Simulation summary

ZnO (F$\bar{4}$3m), +3.38% shear strain between [110] and [001] by HSE06 hybrid DFT → computed E$_{gap}$ 2.35 eV; vs experimental value: unstrained ZnO (zinc blende, F-43m): band gap 3.27 eV